Relaxed structures from a DFT study of interstitial O near the interface of amorphous HfO2 on amorphous InGa3Zn2O8

They can include metastable forms and reference structures, such as a clean host or a free molecule. Learned potentials proposed many of the starting structures, and made any amorphous part.

A periodic cell (Ga30Hf40In10O161Zn20, charge -1, net moment 1 μB), relaxed in r2SCAN:
261
Lattice="11 0 0 0 11 0 0 0 25.96" pbc="T T T"
O 6.162 8.385 0.022
Ga 1.736 9.427 0.532
O 0.81 1.68 0.713
O 4.416 10.943 0.654
In 9.483 2.343 0.786
Ga 1.154 4.201 0.814
O 4.465 5.706 0.771
O 0.229 8.366 0.901
O 3.338 8.447 0.872
Zn 4.834 1.865 0.968
O 10.081 6.019 0.975
O 7.712 9.842 1.322
O 1.735 5.813 1.419
O 7.167 5.807 1.685
Zn 7.236 0.714 1.813
Zn 7.048 7.892 1.753
In 9.762 9.746 1.853
Ga 4.467 9.691 2.046
O 1.191 10.439 2.018
Zn 5.631 4.606 2.053
O 6.172 2.68 2.169
Ga 0.392 6.87 2.153
Ga 1.608 1.294 2.296
O 9.332 0.845 2.395
O 3.379 1.87 2.356
O 8.999 3.671 2.432
In 3.368 6.692 2.428
O 1.123 3.35 2.547
Ga 8.905 5.578 2.484
O 8.927 7.795 2.485
O 5.206 8.017 2.816
O 5.856 10.959 3.047
O 1.647 7.831 3.143
Zn 7.57 3.005 3.495
Zn 3.039 3.382 3.542
O 4.265 4.94 3.515
O 10.615 5.864 3.552
O 3.419 10.04 3.563
Ga 1.52 9.599 3.726
Zn 4.228 0.805 3.854
Ga 0.383 4.276 4.009
O 10.357 9.663 4.01
O 1.199 0.876 4.118
O 8.197 5.948 4.306
In 10.107 0.854 4.418
In 9.068 7.885 4.531
Ga 6.823 10.562 4.544
Ga 5.38 7.865 4.68
O 7.063 8.792 4.821
O 1.991 4.468 4.939
O 3.478 7.076 4.875
O 8.092 0.869 4.984
O 10.372 3.047 4.98
O 6.686 3.468 5.112
O 3.646 2.07 5.177
Ga 3.634 5.288 5.333
Ga 7.191 5.149 5.551
O 1.64 9.423 5.622
O 5.791 6.351 5.678
O 5.836 0.292 5.945
In 1.901 1.23 6.068
Zn 5.081 2.899 6.162
Ga 2.781 8.149 6.185
O 4.614 8.704 6.427
O 10.817 0.373 6.546
O 9.767 7.9 6.469
Zn 10.975 9.382 6.636
Ga 7.483 1.157 6.75
Ga 10.476 3.417 6.771
O 4.189 4.534 6.929
Ga 4.796 10.398 7.149
O 7.896 5.228 7.287
O 10.52 5.151 7.325
O 3.086 0.06 7.415
O 1.055 2.646 7.351
Zn 5.708 7.216 7.394
O 9.09 2.352 7.525
O 6.314 2.334 7.576
Ga 9.124 6.625 7.635
O 2.078 7.428 7.716
O 8.323 10.785 7.778
Ga 9.934 0.674 8.19
O 7.428 7.675 8.212
Zn 0.95 5.893 8.265
O 0.428 9.825 8.637
O 5.823 10.451 8.644
In 7.706 3.624 8.67
Ga 4.24 4.666 8.843
O 4.588 6.661 8.895
Ga 7.478 9.442 8.856
Ga 2.221 10.349 8.905
Zn 1.79 2.678 9.044
Zn 5.48 1.552 9.197
O 3.79 2.865 9.179
O 10.227 6.923 9.209
Ga 2.889 7.398 9.457
O 2.393 5.473 9.601
O 3.503 9.194 9.557
O 6.038 4.617 9.655
O 1.97 0.784 9.977
O 9.929 1.027 10.02
Ga 10.747 8.712 10.001
O 7.207 2.05 10.058
O 8.968 9.344 10.117
In 6.337 6.659 10.208
O 8.884 4.175 10.426
O 6.447 8.842 10.48
O 1.375 7.863 10.594
Ga 9.577 5.883 10.668
Ga 4.896 9.91 10.682
O 4.869 0.732 10.815
O 1.14 3.156 10.769
Ga 8.328 0.941 11.006
Zn 0.504 0.461 11.141
In 3.323 2.005 11.235
O 8.171 6.873 11.171
Ga 1.85 4.816 11.426
Zn 7.205 3.485 11.521
O 3.55 4.042 11.689
O 10.99 5.345 11.68
Ga 7.979 8.812 11.684
O 0.087 9.616 11.841
O 5.07 6.713 11.867
In 10.262 3.16 12.016
O 7.719 10.682 12.195
O 4.537 9.395 12.391
O 8.328 2.118 12.484
Ga 4.735 5.09 12.53
Ga 1.138 8.05 12.488
O 10.946 1.297 12.797
O 2.111 6.329 12.819
O 2.768 0.925 12.914
O 6.236 4.144 12.957
Zn 5.7 8.079 13.203
O 1.263 3.722 13.329
O 10.587 7.425 13.391
O 7.605 8.24 13.37
Zn 10.348 10.42 13.451
Zn 3.456 10.223 13.636
O 9.684 4.223 13.783
Hf 0.235 5.534 13.869
O 2.103 8.63 14.042
Hf 7.388 0.81 14.077
Hf 1.525 1.932 14.105
O 4.29 5.253 14.371
Zn 8.908 7.445 14.55
O 5.694 2.025 14.673
Hf 3.161 6.93 14.713
O 8.906 10.686 14.72
Hf 5.736 4.019 15.03
O 4.894 7.956 14.958
O 0.523 10.835 15.028
O 6.108 10.616 15.247
O 8.426 2.144 15.316
O 1.638 5.677 15.367
O 2.988 2.44 15.477
O 3.284 10.58 15.52
O 7.316 5.074 15.559
O 10.046 5.969 15.594
O 0.332 2.24 15.73
Hf 9.122 4.091 15.797
Hf 9.908 0.865 16.101
Hf 4.577 0.999 16.103
Hf 1.528 9.471 16.134
O 7.912 7.888 16.152
Hf 6.128 8.871 16.433
O 2.661 7.684 16.591
O 10.956 8.126 16.684
O 5.378 3.928 16.996
O 10.932 4.15 17.046
Hf 1.796 3.022 17.138
Hf 0.662 6.231 17.093
O 5.435 7.186 17.534
O 10.075 10.392 17.479
O 5.92 1.199 17.592
O 8.41 4.277 17.681
Hf 9.094 8.498 17.74
Hf 6.821 5.636 17.789
O 9.466 1.84 17.867
O 3.465 1.883 17.863
O 4.895 9.716 17.902
O 7.454 9.703 17.899
O 2.087 10.123 17.856
O 2.148 4.85 18.023
Hf 3.634 8.088 18.435
O 1 1.822 18.517
O 8.191 6.852 18.672
Hf 5.251 2.845 18.788
Hf 10.033 3.648 18.892
O 10.702 5.782 18.897
O 1.595 7.532 18.974
Hf 9.984 0.413 19.248
Hf 6.362 10.938 19.229
Hf 2.64 0.507 19.285
O 6.027 4.782 19.384
O 10.064 8.459 19.544
O 3.789 6.49 19.685
O 6.89 2.102 19.77
Hf 1.711 5.64 19.944
O 4.598 0.929 19.953
O 3.214 9.446 20.044
O 0.7 10.802 20.145
O 8.3 10.801 20.141
O 8.785 4.519 20.192
O 0.664 3.923 20.34
O 9.819 2.082 20.442
O 4.151 3.448 20.403
Hf 9.401 6.48 20.461
Hf 0.882 8.788 20.517
O 6.075 9.711 20.904
O 2.341 1.641 21.019
Hf 4.668 5.318 21.18
Hf 7.575 3.274 21.273
O 0.342 6.809 21.273
O 7.997 7.654 21.325
Hf 0.527 2.231 21.513
O 2.599 5.599 21.749
Hf 4.292 9.014 21.839
Hf 8.036 9.616 21.843
Hf 4.148 1.99 21.97
O 6.549 4.877 21.967
O 10.163 9.409 22.001
O 5.222 7.15 22.058
O 2.229 8.442 22.073
O 6.16 2.122 22.428
O 9.03 5.598 22.41
O 4.143 10.919 22.455
O 8.615 2.819 22.93
O 4.172 3.952 22.877
Hf 7.195 6.623 22.944
O 0.58 0.76 22.978
Hf 1.596 6.797 23.109
O 0.398 3.302 23.2
O 7.127 8.657 23.491
O 8.516 10.852 23.463
Hf 10.586 10.197 23.805
O 3.14 1.691 23.903
Hf 9.691 4.364 23.91
O 4.124 8.893 24.018
O 0.122 5.87 24.18
O 0.563 8.364 24.179
Hf 7.072 2.071 24.299
O 3.068 6.255 24.4
O 5.973 0.251 24.489
O 5.778 5.89 24.514
Hf 3.929 10.874 24.506
Hf 1.189 1.958 24.664
O 8.456 6.404 24.683
Hf 4.091 4.391 24.771
O 1.908 10.61 25.105
O 10.426 0.889 25.235
O 8.159 3.693 25.218
Hf 7.401 9.911 25.159
O 5.447 2.945 25.329
Hf 10.171 7.276 25.32
Hf 4.558 7.396 25.332
O 9.348 9.182 25.27
O 2.443 3.55 25.599
O 10.767 3.64 25.657
Zn 7.223 5.304 25.794
O 7.849 1.109 25.949

A periodic cell (Ga30Hf40In10O161Zn20, net moment 2 μB), relaxed in r2SCAN:
261
Lattice="11 0 0 0 11 0 0 0 25.96" pbc="T T T"
O 7.857 1.075 0.012
O 6.215 8.336 0.04
Ga 1.745 9.405 0.53
O 0.824 1.683 0.713
O 4.408 10.947 0.651
In 9.498 2.334 0.798
Ga 1.182 4.166 0.833
O 4.481 5.706 0.788
Zn 4.755 1.897 0.946
O 0.251 8.332 0.903
O 3.354 8.439 0.87
O 10.027 6.054 1.024
O 7.594 9.946 1.298
O 1.74 5.789 1.423
O 7.168 5.77 1.685
Zn 7.005 7.828 1.747
Zn 7.111 0.801 1.776
In 9.768 9.783 1.778
Ga 4.454 9.697 2.048
O 1.188 10.432 2.001
Zn 5.633 4.578 2.081
O 6.195 2.624 2.162
Ga 0.411 6.848 2.153
Ga 1.608 1.284 2.302
O 9.318 0.814 2.377
O 3.374 1.877 2.366
In 3.376 6.681 2.439
O 8.806 7.954 2.425
O 8.981 3.617 2.459
Ga 8.895 5.498 2.497
O 1.112 3.344 2.571
O 5.214 8.028 2.815
O 1.655 7.819 3.14
O 5.84 10.972 3.052
O 4.27 4.925 3.518
Zn 7.582 2.92 3.561
Zn 3.023 3.376 3.58
O 10.589 5.874 3.55
O 3.405 10.042 3.557
Ga 1.497 9.588 3.72
Zn 4.211 0.8 3.877
Ga 0.384 4.29 4.031
O 10.367 9.647 3.966
O 1.192 0.863 4.111
O 8.165 5.99 4.254
In 10.104 0.838 4.415
In 9.059 7.915 4.491
Ga 6.823 10.585 4.543
Ga 5.383 7.889 4.688
O 7.067 8.82 4.821
O 8.072 0.934 4.945
O 1.991 4.504 4.942
O 3.488 7.088 4.863
O 10.369 3.052 4.981
O 6.647 3.505 5.095
O 3.626 2.073 5.186
Ga 3.648 5.305 5.339
Ga 7.193 5.173 5.531
O 1.635 9.425 5.613
O 5.795 6.37 5.674
O 5.834 0.311 5.938
In 1.886 1.2 6.075
Zn 5.064 2.908 6.176
Ga 2.785 8.159 6.18
O 9.766 7.894 6.432
O 4.618 8.717 6.416
O 10.8 0.357 6.52
Zn 10.98 9.362 6.649
Ga 7.489 1.173 6.753
Ga 10.474 3.416 6.777
O 4.188 4.548 6.93
Ga 4.802 10.407 7.15
O 7.913 5.229 7.255
O 10.531 5.153 7.317
O 3.086 0.053 7.412
O 1.038 2.616 7.358
Zn 5.711 7.222 7.399
O 9.084 2.349 7.515
O 6.315 2.348 7.569
Ga 9.129 6.633 7.619
O 2.081 7.441 7.709
O 8.329 10.783 7.748
Ga 9.938 0.67 8.182
O 7.437 7.679 8.2
Zn 0.953 5.902 8.265
O 0.428 9.84 8.63
O 5.836 10.465 8.633
In 7.707 3.639 8.664
Ga 7.481 9.448 8.846
Ga 4.239 4.676 8.85
O 4.591 6.671 8.894
Ga 2.226 10.353 8.914
Zn 1.795 2.683 9.042
Zn 5.487 1.56 9.195
O 3.793 2.871 9.17
O 10.231 6.934 9.194
Ga 2.892 7.407 9.455
O 6.043 4.63 9.646
O 2.397 5.482 9.597
O 3.512 9.201 9.556
O 1.974 0.79 9.981
O 9.932 1.033 10.011
Ga 10.747 8.724 9.998
O 7.212 2.063 10.052
O 8.968 9.359 10.105
In 6.341 6.667 10.211
O 8.886 4.187 10.415
O 6.449 8.85 10.471
O 1.377 7.876 10.587
Ga 9.583 5.894 10.658
Ga 4.899 9.914 10.69
O 4.873 0.735 10.809
O 1.143 3.164 10.766
Ga 8.33 0.95 10.998
Zn 0.503 0.473 11.14
In 3.332 2.012 11.232
O 8.18 6.888 11.163
Ga 1.854 4.824 11.426
Zn 7.216 3.494 11.522
O 3.558 4.052 11.675
O 10.991 5.354 11.676
Ga 7.98 8.825 11.677
O 0.087 9.624 11.834
O 5.078 6.718 11.87
In 10.27 3.167 12.011
O 7.717 10.693 12.189
O 4.54 9.399 12.396
O 8.342 2.126 12.477
Ga 4.742 5.093 12.527
Ga 1.144 8.061 12.484
O 10.962 1.306 12.803
O 2.113 6.339 12.814
O 2.789 0.94 12.922
O 6.239 4.143 12.959
Zn 5.706 8.084 13.206
O 1.276 3.738 13.326
O 10.594 7.437 13.393
O 7.61 8.253 13.364
Zn 10.354 10.423 13.448
Zn 3.461 10.232 13.639
O 9.694 4.225 13.783
Hf 0.237 5.544 13.865
O 2.11 8.635 14.043
Hf 7.397 0.815 14.073
Hf 1.542 1.951 14.101
O 4.288 5.254 14.366
Zn 8.917 7.467 14.542
O 5.707 2.027 14.675
Hf 3.166 6.933 14.708
O 8.907 10.688 14.717
Hf 5.726 4.019 15.029
O 4.901 7.957 14.962
O 0.515 10.814 15.03
O 8.444 2.148 15.313
O 6.113 10.62 15.254
O 1.642 5.682 15.363
O 3.011 2.458 15.478
O 3.286 10.587 15.526
O 7.307 5.077 15.565
O 10.049 5.975 15.594
O 0.37 2.213 15.745
Hf 9.113 4.104 15.787
Hf 9.916 0.86 16.097
Hf 4.585 1.002 16.099
O 7.919 7.894 16.15
Hf 1.535 9.468 16.131
Hf 6.135 8.871 16.431
O 2.667 7.68 16.594
O 10.964 8.123 16.695
O 5.383 3.925 17.002
O 10.934 4.143 17.036
Hf 1.806 3.015 17.14
Hf 0.665 6.226 17.084
O 5.441 7.183 17.538
O 10.072 10.39 17.484
O 5.922 1.196 17.6
O 8.414 4.274 17.683
Hf 9.1 8.494 17.74
Hf 6.821 5.631 17.79
O 9.473 1.836 17.87
O 3.466 1.875 17.867
O 4.902 9.711 17.916
O 7.458 9.697 17.906
O 2.09 10.115 17.864
O 2.149 4.844 18.027
Hf 3.641 8.083 18.431
O 1.003 1.828 18.54
O 8.2 6.846 18.672
Hf 5.253 2.841 18.788
Hf 10.036 3.643 18.88
O 10.713 5.775 18.899
O 1.602 7.526 18.984
Hf 9.987 0.411 19.247
Hf 6.358 10.926 19.223
Hf 2.635 0.503 19.283
O 6.025 4.779 19.391
O 10.069 8.453 19.555
O 3.794 6.484 19.69
O 6.886 2.096 19.784
Hf 1.718 5.633 19.942
O 4.595 0.921 19.965
O 3.21 9.431 20.057
O 8.301 10.795 20.143
O 8.79 4.515 20.192
O 0.699 10.797 20.152
O 4.144 3.44 20.401
O 0.662 3.923 20.357
O 9.809 2.081 20.451
Hf 9.412 6.472 20.451
Hf 0.897 8.783 20.515
O 6.079 9.694 20.907
O 2.336 1.628 21.033
Hf 4.674 5.308 21.168
Hf 7.599 3.262 21.268
O 0.345 6.808 21.284
O 8.002 7.636 21.328
Hf 0.524 2.233 21.508
O 2.603 5.599 21.758
Hf 4.298 9 21.834
Hf 8.046 9.598 21.819
Hf 4.148 1.973 21.955
O 6.554 4.857 21.968
O 10.156 9.416 22.011
O 5.232 7.135 22.064
O 2.229 8.443 22.101
O 6.164 2.116 22.444
O 9.037 5.577 22.422
O 4.147 10.902 22.461
O 8.617 2.803 22.947
O 4.171 3.934 22.872
Hf 7.199 6.594 22.933
O 0.573 0.757 22.988
Hf 1.583 6.79 23.104
O 0.4 3.298 23.212
O 7.136 8.636 23.488
O 8.505 10.834 23.473
Hf 10.585 10.201 23.81
O 3.137 1.678 23.905
Hf 9.701 4.353 23.921
O 4.161 8.882 24.034
O 0.118 5.87 24.214
O 0.515 8.359 24.174
Hf 7.067 2.059 24.287
O 3.07 6.255 24.413
O 5.969 0.25 24.496
O 5.775 5.867 24.517
Hf 3.914 10.861 24.503
Hf 1.196 1.957 24.659
O 8.445 6.395 24.695
Hf 4.095 4.383 24.754
Hf 7.381 9.895 25.098
O 1.898 10.582 25.094
O 10.423 0.905 25.241
O 8.167 3.657 25.24
O 5.45 2.94 25.335
Hf 10.151 7.274 25.337
Hf 4.558 7.373 25.334
O 9.35 9.229 25.378
O 2.463 3.531 25.608
O 10.768 3.658 25.688
Zn 7.216 5.272 25.788

A periodic cell (Ga30Hf40In10O161Zn20, charge -2), relaxed in r2SCAN:
261
Lattice="11 0 0 0 11 0 0 0 25.96" pbc="T T T"
O 6.15 8.378 0.011
Ga 1.716 9.448 0.514
In 9.599 2.215 0.747
O 4.475 10.942 0.663
O 0.924 1.925 0.833
O 4.46 5.713 0.769
Ga 1.195 4.012 0.893
O 0.217 8.382 0.903
O 3.316 8.454 0.86
Zn 4.826 1.883 0.961
O 10.022 6.084 0.975
O 7.67 9.872 1.303
O 1.706 5.728 1.411
O 7.157 5.789 1.679
Zn 7.025 7.89 1.742
Zn 7.201 0.739 1.796
In 9.723 9.731 1.849
Zn 5.617 4.597 2.046
Ga 4.458 9.688 2.043
O 1.197 10.463 2.01
Ga 0.398 6.835 2.111
O 6.17 2.68 2.176
Ga 1.667 1.289 2.327
O 9.343 0.809 2.404
O 3.431 1.874 2.398
O 9.027 3.63 2.381
In 3.341 6.661 2.398
Ga 8.901 5.525 2.451
O 8.865 7.84 2.489
O 1.216 3.417 2.749
O 5.199 8.013 2.801
O 1.647 7.808 3.118
O 5.872 10.953 3.08
Zn 7.596 3.016 3.461
O 4.254 4.937 3.538
Zn 3.041 3.382 3.63
O 10.595 5.904 3.561
O 3.413 10.038 3.563
Ga 1.509 9.58 3.708
Zn 4.256 0.798 3.871
O 10.39 9.637 4.02
O 1.213 0.857 4.136
Ga 0.421 4.364 4.119
O 8.185 5.907 4.279
In 10.126 0.862 4.404
In 9.095 7.829 4.511
Ga 6.85 10.533 4.555
Ga 5.385 7.854 4.662
O 7.069 8.761 4.842
O 3.501 7.102 4.871
O 8.126 0.825 5.008
O 10.375 3.075 5.003
O 6.709 3.434 5.102
O 1.985 4.565 5.117
O 3.644 2.064 5.203
Ga 3.67 5.32 5.365
Ga 7.191 5.123 5.54
O 1.65 9.417 5.62
O 5.791 6.332 5.668
O 5.857 0.273 5.96
In 1.906 1.189 6.08
Zn 5.1 2.887 6.16
Ga 2.796 8.156 6.19
O 10.815 0.353 6.545
O 9.776 7.863 6.46
O 4.628 8.693 6.455
Zn 10.96 9.369 6.588
Ga 7.503 1.139 6.757
Ga 10.482 3.387 6.795
O 4.251 4.532 6.947
Ga 4.814 10.385 7.163
O 7.894 5.215 7.279
O 3.099 0.041 7.428
O 1.052 2.598 7.372
O 10.513 5.118 7.367
Zn 5.72 7.199 7.387
O 9.095 2.322 7.541
O 6.327 2.317 7.579
Ga 9.127 6.606 7.639
O 2.095 7.418 7.719
O 8.331 10.76 7.795
Ga 9.95 0.639 8.199
Zn 0.977 5.876 8.232
O 7.434 7.657 8.223
O 0.426 9.816 8.634
In 7.717 3.609 8.665
O 5.827 10.439 8.67
Ga 4.26 4.652 8.85
O 4.603 6.648 8.902
Ga 7.486 9.425 8.87
Ga 2.222 10.328 8.909
Zn 1.808 2.662 9.05
Zn 5.489 1.543 9.204
O 3.804 2.852 9.191
O 10.231 6.919 9.209
Ga 2.899 7.381 9.464
O 2.403 5.46 9.601
O 3.507 9.178 9.566
O 6.055 4.6 9.672
O 1.983 0.765 9.982
O 9.938 1.007 10.027
Ga 10.754 8.698 9.998
O 7.22 2.034 10.055
O 8.976 9.325 10.128
In 6.346 6.647 10.214
O 8.894 4.164 10.421
O 6.456 8.827 10.492
O 1.38 7.854 10.598
Ga 9.586 5.874 10.662
Ga 4.905 9.904 10.679
O 4.882 0.728 10.832
O 1.143 3.141 10.767
Ga 8.337 0.93 11.012
Zn 0.517 0.45 11.146
In 3.328 1.993 11.246
O 8.178 6.855 11.179
Ga 1.849 4.799 11.427
Zn 7.199 3.477 11.507
O 3.549 4.03 11.697
O 10.996 5.337 11.677
Ga 7.989 8.795 11.696
O 0.093 9.606 11.85
O 5.065 6.706 11.864
In 10.257 3.157 12.017
O 7.731 10.667 12.2
O 4.538 9.391 12.387
O 8.315 2.113 12.484
Ga 4.73 5.086 12.536
Ga 1.134 8.038 12.491
O 10.924 1.287 12.786
O 2.114 6.317 12.826
O 2.739 0.906 12.906
O 6.236 4.142 12.944
Zn 5.696 8.072 13.201
O 1.254 3.707 13.32
O 10.582 7.408 13.388
O 7.603 8.22 13.377
Zn 10.339 10.416 13.451
Zn 3.454 10.215 13.631
O 9.677 4.223 13.779
Hf 0.236 5.521 13.872
O 2.095 8.621 14.044
Hf 7.377 0.804 14.077
Hf 1.498 1.911 14.108
O 4.302 5.248 14.378
Zn 8.891 7.396 14.559
O 5.676 2.021 14.664
Hf 3.156 6.919 14.72
O 8.904 10.685 14.721
Hf 5.763 4.016 15.022
O 4.885 7.951 14.952
O 0.533 10.873 15.027
O 6.1 10.611 15.232
O 8.396 2.137 15.319
O 1.638 5.658 15.374
O 2.951 2.415 15.471
O 7.344 5.064 15.541
O 3.281 10.569 15.51
O 10.053 5.956 15.595
O 0.261 2.299 15.693
Hf 9.151 4.064 15.811
Hf 9.896 0.872 16.101
Hf 4.567 0.995 16.103
Hf 1.519 9.475 16.129
O 7.895 7.862 16.157
Hf 6.117 8.869 16.431
O 2.643 7.681 16.591
O 10.947 8.128 16.67
O 5.379 3.942 16.978
Hf 1.79 3.043 17.129
O 10.941 4.163 17.07
Hf 0.667 6.24 17.106
O 5.425 7.2 17.535
O 10.081 10.396 17.468
O 5.925 1.217 17.571
O 8.417 4.288 17.676
Hf 9.087 8.5 17.732
O 3.471 1.901 17.849
Hf 6.828 5.652 17.775
O 2.095 10.12 17.841
O 9.458 1.849 17.863
O 4.885 9.741 17.873
O 7.452 9.712 17.873
O 2.151 4.865 18.029
Hf 3.614 8.109 18.442
O 1.003 1.817 18.47
O 8.188 6.859 18.671
Hf 5.253 2.866 18.78
Hf 10.04 3.653 18.91
O 10.697 5.795 18.905
O 1.577 7.553 18.981
Hf 9.976 0.415 19.244
Hf 6.355 10.955 19.21
Hf 2.647 0.516 19.271
O 6.027 4.803 19.363
O 10.043 8.472 19.531
O 3.771 6.506 19.681
O 6.89 2.124 19.759
O 4.605 0.945 19.931
Hf 1.697 5.658 19.959
O 3.226 9.471 20.031
O 0.703 10.814 20.119
O 8.281 10.816 20.115
O 8.784 4.522 20.192
O 0.671 3.923 20.338
O 9.846 2.077 20.431
O 4.153 3.468 20.388
Hf 9.385 6.482 20.476
Hf 0.838 8.812 20.538
O 6.058 9.707 20.86
O 2.352 1.658 20.983
Hf 4.65 5.337 21.183
Hf 7.559 3.293 21.278
O 0.32 6.828 21.282
O 7.973 7.649 21.316
Hf 0.54 2.212 21.533
O 2.582 5.635 21.758
Hf 4.283 9.029 21.833
Hf 8.006 9.617 21.816
Hf 4.145 2.006 21.968
O 6.532 4.895 21.954
O 10.118 9.441 21.961
O 5.199 7.165 22.053
O 2.219 8.468 22.055
O 6.155 2.148 22.424
O 9.009 5.598 22.418
O 4.17 10.932 22.44
O 0.649 0.709 22.93
O 8.637 2.803 22.892
O 4.161 3.972 22.856
Hf 7.182 6.631 22.953
Hf 1.58 6.846 23.128
O 0.404 3.265 23.216
O 8.438 10.866 23.419
O 7.083 8.672 23.466
Hf 10.487 10.295 23.806
O 3.151 1.699 23.866
Hf 9.715 4.343 23.908
O 4.1 8.918 24.017
O 0.089 5.914 24.148
O 0.559 8.44 24.198
Hf 7.098 2.09 24.289
O 3.05 6.279 24.398
O 5.972 0.283 24.492
O 5.757 5.912 24.503
Hf 3.95 10.909 24.499
Hf 1.173 1.888 24.71
O 8.421 6.486 24.683
Hf 4.085 4.394 24.759
O 10.42 0.876 25.128
O 8.111 3.751 25.121
Hf 7.363 9.914 25.15
O 1.98 10.726 25.194
O 5.44 2.953 25.326
Hf 10.151 7.313 25.305
Hf 4.535 7.412 25.32
O 9.305 9.205 25.27
O 2.458 3.565 25.551
O 10.731 3.687 25.671
Zn 7.217 5.333 25.777
O 7.854 1.145 25.951
